DFT results

Ba4Nb3O10 [I4/mmm] by linear response in r2SCAN → electron-phonon mass enhancement parameter λ at the r2SCAN level, after any spin-orbit coupling correction 0.23
Y2Zr2N3 [R-3m], spin-orbit: if heavy by linear response in r2SCAN → electron-phonon mass enhancement parameter λ at the r2SCAN level, after any spin-orbit coupling correction 0.64